{"compound": "Li3MnBr2Cl3", "space_group": "Pm", "method": "r2SCAN+U", "formation energy per atom [eV atom⁻¹]": -1.8}
{"compound": "Ba₂CuO₂Br", "space_group": "R3m, rhombohedral", "method": "r2SCAN+rVV10", "formation energy per atom [eV atom⁻¹]": -2.0}
{"compound": "AgSbP2Se6", "space_group": "P-31c", "method": "r2SCAN", "formation energy per atom [eV atom⁻¹]": -0.2}
{"compound": "Nd₃Mg", "space_group": "Pm3̄m, cubic", "method": "PBE", "formation energy per atom [eV atom⁻¹]": 0.0}
{"compound": "Rh₃H₈", "space_group": "Cmmm, orthorhombic", "method": "r2SCAN", "formation energy per atom [eV atom⁻¹]": 0.2}
{"compound": "Ba₃Sr₂F₁₀", "space_group": "R3̄m, rhombohedral", "method": "r2SCAN", "formation energy per atom [eV atom⁻¹]": -4.2}
{"compound": "KLaO2", "space_group": "P63/mmc", "system": "no spin", "method": "r2SCAN", "formation energy per atom [eV atom⁻¹]": -2.7}
{"compound": "Li₅GeN₃", "space_group": "Imm2, orthorhombic", "method": "r2SCAN", "formation energy per atom [eV atom⁻¹]": -0.6}
{"compound": "Li4MgWO6", "space_group": "C2", "method": "r2SCANh", "formation energy per atom [eV atom⁻¹]": -2.5}
{"compound": "Pb3La2Cl12", "space_group": "P-3", "system": "no spin", "method": "r2SCAN+rVV10", "formation energy per atom [eV atom⁻¹]": -2.1}
{"compound": "CsSc₂AsS₂", "space_group": "P3̄m1, trigonal", "method": "r2SCAN", "formation energy per atom [eV atom⁻¹]": -1.8}
{"compound": "Cs₂CoCl₆", "space_group": "I4/mmm, tetragonal", "method": "r2SCAN+U+rVV10", "formation energy per atom [eV atom⁻¹]": -1.4}
{"compound": "Li₇MgN₃", "space_group": "Amm2, orthorhombic", "method": "r2SCAN", "formation energy per atom [eV atom⁻¹]": -0.5}
{"compound": "ScAuAl", "space_group": "P6̄2m, hexagonal", "method": "r2SCAN", "formation energy per atom [eV atom⁻¹]": -0.8}
{"compound": "NaBF₄", "space_group": "I4̄2m, tetragonal", "measured": "NaBF4 (Cmcm): formation enthalpy = -1844.7 kJ/mol (298 K)", "method": "r2SCAN", "formation energy per atom [eV atom⁻¹]": -3.2}
{"compound": "NaMn2As2", "space_group": "P4/nmm", "method": "r2SCAN", "formation energy per atom [eV atom⁻¹]": -0.5}